Q: What does DFT-r2SCAN give for Zn3Ga2Cr12S24 in I-4m2 (600 K)?
A: The frequency below which heat is carried in 100 nm grains (50%) is 70 cm-1 and the frequency below which heat is carried in 100 nm grains (90%) is 144 cm-1.

Q: What does r2SCAN+rVV10 give for BaY2Te4 in Pnma (600 K)?
A: The frequency below which heat is carried in 100 nm grains (50%) is 40 cm-1 and the frequency below which heat is carried in 100 nm grains (90%) is 92 cm-1.

Q: What does DFT-r2SCAN give for LaZr2F11 in Ibam (at 300 K)?
A: The frequency below which heat is carried in 100 nm grains (50%) is 85 cm-1 and the frequency below which heat is carried in 100 nm grains (90%) is 292 cm-1.

Task: estimate the DFT-r2SCAN result for Er3GaS6 in Cmc21 (300 K).
Answer: frequency below which heat is carried in 100 nm grains (50%) 45 cm-1 and frequency below which heat is carried in 100 nm grains (90%) 117 cm-1

Task: estimate the r2SCAN+U result for FeIn(AsO4)2 in I-4m2 (600 K).
Answer: frequency below which heat is carried in 100 nm grains (50%) 90 cm-1 and frequency below which heat is carried in 100 nm grains (90%) 300 cm-1

Task: estimate the DFT-r2SCAN result for discandium trisulfide in C2/m (600 K).
Answer: frequency below which heat is carried in 100 nm grains (50%) 83 cm-1 and frequency below which heat is carried in 100 nm grains (90%) 204 cm-1

Task: estimate the r2SCAN+rVV10 result for W3MoSe2S6 in P3m1 (300 K).
Answer: frequency below which heat is carried in 100 nm grains (50%) 109 cm-1 and frequency below which heat is carried in 100 nm grains (90%) 162 cm-1

Task: estimate the r2SCAN+U+rVV10 result for CoMnO4 in Pmc21 (600 K).
Answer: frequency below which heat is carried in 100 nm grains (50%) 182 cm-1 and frequency below which heat is carried in 100 nm grains (90%) 337 cm-1

Q: What does DFT-r2SCAN give for InF3 in R-3c (at 300 K)?
A: The frequency below which heat is carried in 100 nm grains (50%) is 60 cm-1 and the frequency below which heat is carried in 100 nm grains (90%) is 256 cm-1.

Q: What does r2SCAN+rVV10 give for PtSn3S8 in R-3m (at 300 K)?
A: The frequency below which heat is carried in 100 nm grains (50%) is 68 cm-1 and the frequency below which heat is carried in 100 nm grains (90%) is 133 cm-1.

Q: What does r2SCAN+U give for NiTe6O13 in R-3 (at 300 K)?
A: The frequency below which heat is carried in 100 nm grains (50%) is 35 cm-1 and the frequency below which heat is carried in 100 nm grains (90%) is 195 cm-1.

Task: estimate the DFT-r2SCAN result for BaBe2N2 in I4/mcm (at 300 K).
Answer: frequency below which heat is carried in 100 nm grains (50%) 312 cm-1 and frequency below which heat is carried in 100 nm grains (90%) 542 cm-1

Q: What does DFT-r2SCAN give for Sm4O4Se3 in Amm2 (600 K)?
A: The frequency below which heat is carried in 100 nm grains (50%) is 67 cm-1 and the frequency below which heat is carried in 100 nm grains (90%) is 372 cm-1.

Task: estimate the r2SCAN+U result for FeV2O6 in C2/m (at 600 K).
Answer: frequency below which heat is carried in 100 nm grains (50%) 126 cm-1 and frequency below which heat is carried in 100 nm grains (90%) 687 cm-1

Task: estimate the DFT-r2SCAN result for double perovskite Ba2YOsO6 (300 K).
Answer: frequency below which heat is carried in 100 nm grains (50%) 114 cm-1 and frequency below which heat is carried in 100 nm grains (90%) 263 cm-1

Q: What does r2SCAN+rVV10 give for PbFCl-type barium fluoride iodide (300 K)?
A: The frequency below which heat is carried in 100 nm grains (50%) is 60 cm-1 and the frequency below which heat is carried in 100 nm grains (90%) is 95 cm-1.

Task: estimate the r2SCAN+U result for ZnFeCrO4 in Imma (300 K).
Answer: frequency below which heat is carried in 100 nm grains (50%) 101 cm-1 and frequency below which heat is carried in 100 nm grains (90%) 256 cm-1

Q: What does DFT-r2SCAN give for AgInSiS4 in I-4 (300 K)?
A: The frequency below which heat is carried in 100 nm grains (50%) is 35 cm-1 and the frequency below which heat is carried in 100 nm grains (90%) is 83 cm-1.

Q: What does r2SCAN+U give for AgNiAlF6 in P-31c (600 K)?
A: The frequency below which heat is carried in 100 nm grains (50%) is 61 cm-1 and the frequency below which heat is carried in 100 nm grains (90%) is 267 cm-1.

Q: What does r2SCAN+rVV10 give for BaY2Se4 in Pnma (600 K)?
A: The frequency below which heat is carried in 100 nm grains (50%) is 51 cm-1 and the frequency below which heat is carried in 100 nm grains (90%) is 122 cm-1.

Q: What does DFT-r2SCAN give for Mg2HgZnS4 in I-42m (300 K)?
A: The frequency below which heat is carried in 100 nm grains (50%) is 100 cm-1 and the frequency below which heat is carried in 100 nm grains (90%) is 164 cm-1.

Task: estimate the DFT-r2SCAN result for GaAl2N3 in Cm (300 K).
Answer: frequency below which heat is carried in 100 nm grains (50%) 193 cm-1 and frequency below which heat is carried in 100 nm grains (90%) 376 cm-1

Q: What does DFT-r2SCAN give for Ca2CuCoN2 in Pmmm (300 K)?
A: The frequency below which heat is carried in 100 nm grains (50%) is 141 cm-1 and the frequency below which heat is carried in 100 nm grains (90%) is 301 cm-1.

Q: What does r2SCAN+U give for Sr2CoO2Cl2 in I4/mmm (600 K)?
A: The frequency below which heat is carried in 100 nm grains (50%) is 78 cm-1 and the frequency below which heat is carried in 100 nm grains (90%) is 299 cm-1.